First-principles data

formula & space group & method & G$_{VRH}$ [GPa] & Young's modulus (Voigt–Reuss–Hill average) [GPa] & highest Γ-point phonon frequency of the simulation cell [cm-1] & mixing enthalpy with respect to R3m Zn$_4$SeTe$_3$ and R3m Zn$_4$SeS$_3$ [meV atom⁻¹] & Hill-averaged Poisson ratio & longitudinal acoustic velocity (polycrystalline average) [km/s] \\
\hline
Zn$_8$Se$_2$TeS$_5$ & Pm & PET-MAD-S 1.6 (machine-learned potential) & 31.37 & 81.36 & 324.0 & 23.67 & 0.297 & 4.808 \\